Calculated properties

FeCoNi (Imm2) by SevenNet-0 (machine-learned potential) (remark: without LO-TO splitting) -> highest Γ-point phonon frequency 218 cm^-1
Fe5Co2Ni3 (#10) by PET-OMat-S (machine-learned potential) (remark: without LO-TO splitting) -> highest Γ-point phonon frequency 289 cm^-1
Ta2Nb4C3 (#12) by LDA (remark: without LO-TO splitting) -> highest Γ-point phonon frequency 659 cm^-1
W2MoS3Se3 (Cm) by PET-OMat-S+D3(BJ) (machine-learned potential) (remark: without LO-TO splitting) -> highest Γ-point phonon frequency 408 cm^-1
TiNbRu2 (#123) by PBEsol (remark: without LO-TO splitting) -> highest Γ-point phonon frequency 298 cm^-1
GaAlNP (R3m) by PBE (remark: without LO-TO splitting) -> highest Γ-point phonon frequency 651 cm^-1
Ni2GeSi (#25) by MACE-MPA-0 (machine-learned potential) (remark: without LO-TO splitting) -> highest Γ-point phonon frequency 323 cm^-1
PdNi2 (#164) by EAM (force field) (remark: without LO-TO splitting) -> highest Γ-point phonon frequency 259 cm^-1
In2AlPAs2 (#8) by PET-MAD-S 1.6 (machine-learned potential) (remark: without LO-TO splitting) -> highest Γ-point phonon frequency 403 cm^-1
W2Mo5 (#12) by PET-OMAD-S (machine-learned potential) (remark: without LO-TO splitting) -> highest Γ-point phonon frequency 243 cm^-1
WTiO4 (I-4m2) by LDA (remark: without LO-TO splitting) -> highest Γ-point phonon frequency 682 cm^-1
WGeSi (#107) by PET-OMAD-S (machine-learned potential) (remark: without LO-TO splitting) -> highest Γ-point phonon frequency 355 cm^-1
Ni2CuZn3 (P4/mmm) by MACE-MPA-0 (machine-learned potential) (remark: without LO-TO splitting) -> highest Γ-point phonon frequency 225 cm^-1
Ga4AlAs5 (#160) by PBE (remark: without LO-TO splitting) -> highest Γ-point phonon frequency 358 cm^-1
La4BiSb (I4mm) by SevenNet-0 (machine-learned potential) (remark: without LO-TO splitting) -> highest Γ-point phonon frequency 107 cm^-1
TaW6 (#12) by EAM (force field) (remark: without LO-TO splitting) -> highest Γ-point phonon frequency 217 cm^-1
Cd2MnS3 (#44) by PBEsol (remark: without LO-TO splitting) -> highest Γ-point phonon frequency 307 cm^-1
MoSeTe (#186) by LDA (remark: without LO-TO splitting) -> highest Γ-point phonon frequency 325 cm^-1
Pb2SnS2Se (#8) by SevenNet-0 (machine-learned potential) (remark: without LO-TO splitting) -> highest Γ-point phonon frequency 219 cm^-1
Pt2In3Al (#65) by PET-OMat-S (machine-learned potential) (remark: without LO-TO splitting) -> highest Γ-point phonon frequency 252 cm^-1
MoGeSi (#43) by PET-MAD-S 1.6 (machine-learned potential) (remark: without LO-TO splitting) -> highest Γ-point phonon frequency 356 cm^-1
NiCo2Ge2 (#156) by PET-OMat-S (machine-learned potential) (remark: without LO-TO splitting) -> highest Γ-point phonon frequency 337 cm^-1
TiBrCl (P4/nmm) by LDA (remark: without LO-TO splitting) -> highest Γ-point phonon frequency 248 cm^-1
beta-tin(IV) nitride (#176) by PET-OMat-S (machine-learned potential) (remark: without LO-TO splitting) -> highest Γ-point phonon frequency 734 cm^-1